Calculated properties

1. cubic ordered AlSb0.125As0.875 in F-43m, sodium at an interstitial site, chemically ordered alloy: DD-RSH-CAM + a hydrogenic model with r2SCAN's band mass (remark: a lower state may be missing; this method missed its lab check) transition level above valence band (+1/0) 1.75 eV, transition level below conduction band (+1/0) 0.03 eV
2. aluminium nitride, complex of boron at the aluminum position and hydrogen at an interstitial site, spin state with total moment 1 μB for defect charge 0 and 0 μB for defect charge -1, metastable form of the defect at charge -1: HSE06 hybrid DFT (remark: one charge is never the lowest (negative U)) transition level above valence band (0/-1) 4.88 eV, transition level below conduction band (0/-1) 0.72 eV
3. B-tantalum(V) oxide in C2/c, titanium at the tantalum position: G0W0@r2SCAN + r2SCAN relaxation energies (remark: less sure for a partly filled d or f shell; the host's gap is unsure; not converged with the cell's size; not checked against measurements) transition level above valence band (+1/-1) 0.90 eV
4. cubic carbon in Fd-3m, complex of a substitutional aluminum dopant and a substitutional tin dopant, lowest-energy structure taken separately for each charge: DD-r2SCAN (remark: the pair may not be bound) transition level above valence band (0/-1) 3.78 eV, pressure coefficient of the transition level's height above the valence band (0/-1) 6 meV/GPa, pressure coefficient of the transition level's depth below the conduction band (0/-1) 0 meV/GPa
5. germanium, complex of a substitutional arsenic dopant and a substitutional carbon dopant, total spin moment of 1 μB in the 0 charge state and 0 μB in the -1 charge state: r2SCAN meta-GGA (remark: the pair isn't bound at some charges; this method missed its lab check) transition level above valence band (0/-1) 0.40 eV, transition level below conduction band (0/-1) 0.05 eV
6. bixbyite indium sesquioxide in Ia-3, nitrogen at the oxygen position, total spin moment of 0 μB in the +1 charge state and 1 μB in the 0 charge state: DD-r2SCAN (remark: one charge is never the lowest (negative U)) transition level above valence band (+1/0) 1.66 eV, transition level below conduction band (+1/0) 1.86 eV
7. monoclinic YAl3N4 in Cm, cerium at the aluminum position, ordered alloy, Wyckoff position 2a, coordinated by 4 N at an average distance of 1.96 Å: HSE06 hybrid DFT (remark: less sure for a partly filled d or f shell; the host's gap may be too narrow; not checked against measurements) transition level above valence band (+1/0) 1.59 eV, transition level below conduction band (+1/0) 2.14 eV
8. rutile tin(IV) oxide, complex of aluminum at the tin position and aluminum at the tin position, lowest-energy structure taken separately for each charge: DD-r2SCAN (remark: not checked against measurements) transition level above valence band (0/-1) 1.27 eV, pressure coefficient of the transition level's height above the valence band (0/-1) -7 meV/GPa, pressure coefficient of the transition level's depth below the conduction band (0/-1) 61 meV/GPa
9. Ca interstitial in a-SiOCN with 11% H, averaged over the lowest-energy site in each cell: DD-PBE0 on r2SCAN geometries (remark: not checked against measurements; the glass is a bond-switching model; a charge between them is left out, as it didn't stay on the guest) transition level above valence band (+2/0) 3.86 eV
10. rhombohedral ordered PbZr0.5Ti0.5O3 in R3m, iridium at the lead position, substitutional site 3a, coordination number 9 with O ligands, mean bond length at the site 2.77 Å: DD-RSH-CAM (remark: a lower state may be missing; spin-orbit coupling matters here, and is left out; less sure for a partly filled d or f shell) transition level above valence band (+4/+2) 0.51 eV, transition level below conduction band (+4/+2) 3.90 eV, transition level above valence band (+2/+1) 1.53 eV, transition level below conduction band (+2/+1) 2.88 eV, transition level above valence band (+1/0) 1.81 eV, transition level below conduction band (+1/0) 2.60 eV
11. beta-gallia in C2/m, palladium at the gallium position, at the Ga site with 6 O neighbors (average distance 2.00 Å), spin moment 0 μB in the +1 charge state and 1 μB in the 0 charge state: DD-r2SCAN transition level above valence band (+1/0) 2.88 eV, transition level below conduction band (+1/0) 2.66 eV
12. cubic dysprosium(III) oxide, cerium at the dysprosium position, substitutional site 8a, coordination number 6 with O ligands, mean bond length at the site 2.28 Å: HSE06 hybrid DFT (remark: less sure for a partly filled d or f shell; the host's gap may be too narrow; not checked against measurements) transition level above valence band (+1/0) 3.19 eV, transition level below conduction band (+1/0) 2.27 eV
13. cubic ordered Mg0.25Zn0.75Se in P-43m, cobalt at the magnesium position, chemically ordered alloy: r2SCAN with HSE06 band edges (remark: less sure for a partly filled d or f shell; the host's gap may be too narrow; this method missed its lab check) transition level above valence band (0/-1) 2.50 eV, transition level below conduction band (0/-1) 0.14 eV
14. tetragonal hafnium(IV) silicate in I4_1/amd, tantalum at an interstitial site: DD-RSH-CAM (remark: a lower state may be missing; spin-orbit coupling matters here, and is left out; less sure for a partly filled d or f shell; this method missed its lab check) transition level above valence band (-1/-2) 7.40 eV, transition level below conduction band (-1/-2) 1.49 eV, transition level above valence band (-4/-5) 7.74 eV, transition level below conduction band (-4/-5) 1.15 eV
15. c-boron monoarsenide, potassium at the boron position: DD-RSH-CAM (remark: not converged with the cell's size; a charge may not be stable) transition level above valence band (+2/+1) 0.03 eV, transition level below conduction band (+2/+1) 1.76 eV
16. t-hafnium dioxide, lanthanum at the hafnium position: DD-RSH-CAM (remark: less sure for a partly filled d or f shell; set by a bond between the host's own atoms, which hardly bind the guest; this method missed its lab check) transition level above valence band (+1/-1) 2.11 eV, transition level below conduction band (+1/-1) 5.23 eV